{"formula": "the reaction Hf(N(CH3)2)3(NH2)* → Hf(N(CH3)2)3* + NH2* on Hf/N-terminated HfN(100)", "xc": "harmonic transition-state theory on rev-vdW-DF2", "remark": "this method missed its lab check on barriers", "log10 of the forward rate constant in s⁻¹ at 200 °C": 0.9, "log10 of the forward rate constant in s⁻¹ at 300 °C": 3.2, "log10 of the forward rate constant in s⁻¹ at 400 °C": 4.8}
{"formula": "SiC(CH3)(NCH3)2* decomposition to Me-amd* and Si* over Ru(10-11)", "case": "Me-amd: N,N'-dimethylacetamidinate", "xc": "harmonic transition-state theory on optB88-vdW//rev-vdW-DF2", "remark": "the same calculation in rev-vdW-DF2 missed its lab check on barriers", "log10 of the forward rate constant in s⁻¹ at 200 °C": 12.3, "log10 of the forward rate constant in s⁻¹ at 300 °C": 12.4, "log10 of the forward rate constant in s⁻¹ at 400 °C": 12.5, "log10 of the reverse rate coefficient in s⁻¹ per surface site at 300 °C, for unit coverages of the reacting species": -0.9}
{"formula": "splitting of surface-bound HF into fluorine and hydrogen adatoms on the (111) face of rhodium precovered with 11.9 oxygen atoms per square nanometer", "case": "in-plane cell area 1.01 nm²", "xc": "harmonic transition-state theory on RPBE//rev-vdW-DF2", "log10 of the forward rate constant in s⁻¹ at 200 °C": -1.3, "log10 of the forward rate constant in s⁻¹ at 300 °C": 0.9, "log10 of the forward rate constant in s⁻¹ at 400 °C": 2.5, "log10 of the reverse rate coefficient in s⁻¹ per surface site at 300 °C, for unit coverages of the reacting species": 9.0, "log10 of the probability of reaction per impinging gas molecule at 300 °C, provided the layer does not block it": -13.5}
{"formula": "CH3C* → CH2C* + H* on Ir(111)", "xc": "harmonic transition-state theory on rev-vdW-DF2", "remark": "this method missed its lab check on barriers", "log10 of the forward rate constant in s⁻¹ at 200 °C": 4.0, "log10 of the forward rate constant in s⁻¹ at 300 °C": 5.5, "log10 of the forward rate constant in s⁻¹ at 400 °C": 6.6, "log10 of the reverse rate coefficient in s⁻¹ per surface site at 300 °C, for unit coverages of the reacting species": 6.7}
{"formula": "reaction Ti(CH3NCH2)* → Ti* + CH3NCH2* on Al-terminated γ-TiAl(110)", "xc": "harmonic transition-state theory on rev-vdW-DF2", "remark": "this method missed its lab check on barriers; the surface itself rearranges; a much lower path may exist", "log10 of the forward rate constant in s⁻¹ at 200 °C": -5.1, "log10 of the forward rate constant in s⁻¹ at 300 °C": -2.0, "log10 of the forward rate constant in s⁻¹ at 400 °C": 0.2, "log10 of the reverse rate coefficient in s⁻¹ per surface site at 300 °C, for unit coverages of the reacting species": 7.4}
{"formula": "the reaction SiHI* → SiH* + I* on Ni-terminated δ-Ni2Si(100) (axes b < a < c)", "xc": "harmonic transition-state theory on optB88-vdW//rev-vdW-DF2", "remark": "the same calculation in rev-vdW-DF2 missed its lab check on barriers", "log10 of the forward rate constant in s⁻¹ at 200 °C": 8.8, "log10 of the forward rate constant in s⁻¹ at 300 °C": 9.4, "log10 of the forward rate constant in s⁻¹ at 400 °C": 9.9, "log10 of the reverse rate coefficient in s⁻¹ per surface site at 300 °C, for unit coverages of the reacting species": 6.3}
{"formula": "reaction Al(EtCp)(CH3)* → Al(CH3)* + (EtCp)* on Al/Ir-terminated IrAl(110)", "xc": "harmonic transition-state theory on optB88-vdW//rev-vdW-DF2", "remark": "the same calculation in rev-vdW-DF2 missed its lab check on barriers", "log10 of the forward rate constant in s⁻¹ at 200 °C": 10.5, "log10 of the forward rate constant in s⁻¹ at 300 °C": 10.9, "log10 of the forward rate constant in s⁻¹ at 400 °C": 11.2, "log10 of the reverse rate coefficient in s⁻¹ per surface site at 300 °C, for unit coverages of the reacting species": 9.0}
{"formula": "SiH4* + Cl* → SiH3* + HCl* on Si-terminated TaSi2(10-12)", "xc": "harmonic transition-state theory on rev-vdW-DF2", "remark": "this method missed its lab check on barriers; only an estimate, as no saddle converged", "common logarithm of the rate constant of the forward reaction in s⁻¹ per site, at 200 °C and unit coverages": -2.6, "common logarithm of the rate constant of the forward reaction in s⁻¹ per site, at 300 °C and unit coverages": 0.3, "common logarithm of the rate constant of the forward reaction in s⁻¹ per site, at 400 °C and unit coverages": 2.4, "log10 of the reverse rate coefficient in s⁻¹ per surface site at 300 °C, for unit coverages of the reacting species": 7.4}
{"formula": "CF3C(O)CC(O)O* → CF2C(O)CC(O)O* + F* on Cu(111)", "xc": "harmonic transition-state theory on r2SCAN+rVV10//rev-vdW-DF2", "remark": "the same calculation in rev-vdW-DF2 missed its lab check on barriers", "log10 of the forward rate constant in s⁻¹ at 200 °C": 4.7, "log10 of the forward rate constant in s⁻¹ at 300 °C": 6.2, "log10 of the forward rate constant in s⁻¹ at 400 °C": 7.2, "log10 of the reverse rate coefficient in s⁻¹ per surface site at 300 °C, for unit coverages of the reacting species": 10.1}
{"formula": "reaction CH3CCH2* + O* → CH3CCH* + OH* on the Mo(110) surface", "xc": "harmonic transition-state theory on rev-vdW-DF2", "remark": "this method missed its lab check on barriers; a lower path, on which other bonds change too, may exist", "common logarithm of the rate constant of the forward reaction in s⁻¹ per site, at 200 °C and unit coverages": 0.9, "common logarithm of the rate constant of the forward reaction in s⁻¹ per site, at 300 °C and unit coverages": 3.1, "common logarithm of the rate constant of the forward reaction in s⁻¹ per site, at 400 °C and unit coverages": 4.7, "log10 of the reverse rate coefficient in s⁻¹ per surface site at 300 °C, for unit coverages of the reacting species": 2.8}
{"formula": "surface reaction CH3CCH* → CH3CC* + H* on the Si-terminated IrSi(011) surface (axes b < a < c)", "xc": "harmonic transition-state theory on RPBE//rev-vdW-DF2", "log10 of the forward rate constant in s⁻¹ at 200 °C": 0.7, "log10 of the forward rate constant in s⁻¹ at 300 °C": 2.9, "log10 of the forward rate constant in s⁻¹ at 400 °C": 4.4, "log10 of the reverse rate coefficient in s⁻¹ per surface site at 300 °C, for unit coverages of the reacting species": 6.3, "reactive sticking coefficient at 300 °C (log10)": -4.2}
{"formula": "Ti(HN(CH3)2)(NH2)(ad) → Ti(NH2)(ad) + HN(CH3)2(ad) on TiN(100) (N/Ti termination)", "xc": "harmonic transition-state theory on RPBE//rev-vdW-DF2", "log10 of the forward rate constant in s⁻¹ at 200 °C": 2.3, "log10 of the forward rate constant in s⁻¹ at 300 °C": 4.1, "log10 of the forward rate constant in s⁻¹ at 400 °C": 5.3, "log10 of the reverse rate coefficient in s⁻¹ per surface site at 300 °C, for unit coverages of the reacting species": 9.3}